Computed values

[GGA-PBEsol] single bismuth atom on the (100) face of tungsten (remark: the same calculation in r2SCAN+rVV10 missed its lab check on metal adatoms): adsorption energy relative to the free atom (negative = bound) = -5.149 eV
[r2SCAN+rVV10] single nitrogen atom on the (110) face of aluminum (remark: not checked against measurements): adsorption energy relative to the free atom (negative = bound) = -6.206 eV
[r2SCAN+rVV10] single magnesium atom on the (10-10) face of ruthenium (remark: this method missed its lab check on metal adatoms; the slab's magnetism may be an artefact): adsorption energy relative to the free atom (negative = bound) = -3.003 eV
[r2SCAN+rVV10] isolated W atom adsorbed on Pt(111) covered by two pseudomorphic Ag overlayers (remark: this method missed its lab check on metal adatoms; the slab's magnetism may be an artefact; the added element's arrangement is assumed): adsorption energy relative to the free atom (negative = bound) = -2.416 eV
[GGA-PBEsol] isolated W adatom on Cu(111) with 25% Ru in the top layer (remark: the same calculation in r2SCAN+rVV10 missed its lab check on metal adatoms; the adatom is metastable, as it's lower once it enters or rearranges the surface; the added element's arrangement is assumed): adsorption energy relative to the free atom (negative = bound) = -5.820 eV
[GGA-PBEsol] isolated cobalt adatom on the (110) surface of tantalum subjected to 1.5% tensile biaxial strain (remark: the same calculation in r2SCAN+rVV10 missed its lab check on metal adatoms; functionals disagree on its spin): adsorption energy relative to the free atom (negative = bound) = -5.617 eV